First-principles data

formula & symmetry & system & method & remark & result \\
\hline
As1 B1 In3 P3 & P3m1, no. 156 & - & DFT-PBEsol & - & density of states within about 0.2 eV of the Fermi energy 0.070 states/eV per atom \\
Co7 Rh1 & P-6m2, no. 187 & - & DFT-r2SCAN & - & density of states within about 0.2 eV of the Fermi energy 0.778 states/eV per atom; spin polarization around the Fermi energy -63.22 %; largest local spin magnetic moment μ_spin 1.931 μB \\
TaRu3 & Pmm2 & - & DFT-PBEsol & - & density of states within about 0.2 eV of the Fermi energy 0.975 states/eV per atom; mean carrier speed at the Fermi energy 3.739 10⁵ m/s \\
Cu3 Mo1 S4 & P-43m, no. 215 & same cell size and shape as MoCu3Se4 & DFT-r2SCAN & - & density of states within about 0.2 eV of the Fermi energy 0.506 states/eV per atom; spin polarization around the Fermi energy 99.98 %; Voigt–Reuss–Hill shear modulus 15.16 GPa; E_Hill 38.69 GPa; C11 46.05 GPa; C12 20.12 GPa \\
Bi1 Sc4 Se3 & Pmmm, no. 47 & [010] axis strained by +2.4%, remaining dimensions unchanged & DFT (LDA) & - & density of states within about 0.2 eV of the Fermi energy 0.604 states/eV per atom \\
Cs1 I6 V1 & F-43m, no. 216 & - & DFT-PBEsol & - & density of states within about 0.2 eV of the Fermi energy 1.114 states/eV per atom; spin polarization around the Fermi energy 59.22 %; largest local spin magnetic moment μ_spin 0.922 μB \\
Nb1 W7 & P4/mmm, no. 123 & +3.6% axial strain in the [110] direction & DFT-PBEsol & - & density of states within about 0.2 eV of the Fermi energy 0.393 states/eV per atom; strain energy 25.20 meV atom⁻¹; tension-positive uniaxial stress 13.66 GPa \\
Al1 Cu2 Ir3 & P4mm, no. 99 & - & BEEF-vdW & - & density of states within about 0.2 eV of the Fermi energy 0.821 states/eV per atom \\
RuPd3 & Pm-3m & on the lattice of FePd3 & LAK & - & density of states within about 0.2 eV of the Fermi energy 1.531 states/eV per atom \\
Cu3 Ir1 Ta4 & Pmmm, no. 47 & +1.5% axial strain in the [010] direction & HISS+SOC & - & density of states within about 0.2 eV of the Fermi energy 0.606 states/eV per atom; strain energy 1.005 meV atom⁻¹; tension-positive uniaxial stress 1.199 GPa \\
Ge4 Ni1 Zr1 & P4/mmm, no. 123 & (001) plane strained biaxially by +1% & rMS-RPBEl & - & density of states within about 0.2 eV of the Fermi energy 0.442 states/eV per atom \\
Co1 Ni2 Pt3 Si3 & Imm2, no. 44 & - & DFT-HSE06 & - & density of states within about 0.2 eV of the Fermi energy 0.408 states/eV per atom \\
Ge1 Ta1 & P63/mmc, no. 194 & - & DFT (LDA) & - & density of states within about 0.2 eV of the Fermi energy 0.515 states/eV per atom; mean carrier speed at the Fermi energy 5.414 10⁵ m/s \\
Ag1 Al3 Cu1 & Imm2, no. 44 & same cell size and shape as NiCuAl3 & DFT-r2SCAN & - & density of states within about 0.2 eV of the Fermi energy 0.350 states/eV per atom \\
GeTe3 & P21/m & - & r²SCAN+rVV10 & - & density of states within about 0.2 eV of the Fermi energy 0.517 states/eV per atom \\
Hf1 Pt2 Se4 Te2 & Cm, no. 8 & - & DFT (LDA) & - & density of states within about 0.2 eV of the Fermi energy 0.195 states/eV per atom \\
Co1 Cu2 La2 Ni1 Si4 & P4mm, no. 99 & (110) plane strained biaxially by +3% & DFT (LDA) & doubtful & density of states within about 0.2 eV of the Fermi energy 0.556 states/eV per atom \\
B2 Co1 Ta2 & Immm, no. 71 & - & DFT-PBEsol & - & density of states within about 0.2 eV of the Fermi energy 0.542 states/eV per atom \\
Ba4Pd2Au & R-3m & - & DFT-r2SCAN & - & density of states within about 0.2 eV of the Fermi energy 0.557 states/eV per atom \\
CSn4 & I41/amd & - & DFT-r2SCAN & doubtful & density of states within about 0.2 eV of the Fermi energy 0.242 states/eV per atom \\
Co7 Ti1 & Fm-3m, no. 225 & - & DFT-PBEsol & - & density of states within about 0.2 eV of the Fermi energy 1.231 states/eV per atom; spin polarization around the Fermi energy -47.23 %; largest local spin magnetic moment μ_spin 1.495 μB \\
Hf1 N4 Ru3 & C2/m, no. 12 & - & MS2 & - & density of states within about 0.2 eV of the Fermi energy 0.525 states/eV per atom \\
Ag3 Ba4 Rh1 & R-3m, no. 166 & - & vdW-DF-C09 & - & density of states within about 0.2 eV of the Fermi energy 0.540 states/eV per atom \\
ordered In0.5Ga0.5Se & P4/mmm, no. 123 & - & DFT (LDA) & - & density of states within about 0.2 eV of the Fermi energy 0.409 states/eV per atom; mean carrier speed at the Fermi energy 7.945 10⁵ m/s \\